Computed values

compound; symmetry; case; theory; remark; result
La7Y24SnO48; R-3, No. 148; -; HSE; the magnetic order is undecided; "maximum on-site magnetic moment 0.19 μ_B; volume magnetization μ0M 0.01 T"
Nb3Mo2Ru; P4/mmm, No. 123; (101)-oriented surface; r²SCAN; -; surface energy per unit area 2.9 J/m2
Ti6N; R-3, No. 148; (11-23)-oriented surface; r²SCAN; -; surface energy per unit area 2.4 J/m2
Bi12In3WO28; P1, No. 1; -; HSE; -; calculated electronic band gap 1.0 eV
arsenopyrite-type iridium pernitride; -; (001)-oriented surface; band alignment in G0W0 (on r²SCAN's bands); -; "ionisation energy of the most stable surface (G₀W₀) 5.60 eV; electron affinity χ at the G_0W_0 level 4.64 eV"
LiSi2N3; Cmc21; (110) surface; band alignment in G0W0 (on r²SCAN's bands); -; "quasiparticle ionisation energy (IE) from G_0W_0 7.13 eV; EA (G0W0, most stable surface) -0.30 eV"
Cd11Zn4PtTe16; I-42m, No. 121; -; r²SCAN+rVV10; -; formation energy -0.5 eV/atom
TmNiGe3; Cmmm, No. 65; (100)-oriented surface, spin-paired calculation; r²SCAN; -; surface energy per unit area 1.1 J/m2